crystal, system, theory, remark, binding energy (positive if bound) relative to a free H atom (charge 0 before and after) [eV]
V_O–H pair near the monoclinic HfO2(001)/amorphous SiO2 heterointerface, "z = 0.8 Å into m-HfO2, with z = 0 at interface 2", HSE06 hybrid DFT, one site in one model; not checked against measurements, 3.05